First-principles data

| formula | symmetry | theory | result |
|---|---|---|---|
| CuAu-I ordered GaInAs2 | - | DFT-r2SCAN | volume per atom 25.5 A^3/atom |
| CaCo2As2 | I4/mmm | r2SCAN+rVV10 | magnetic moment 0.32 μ_B/atom |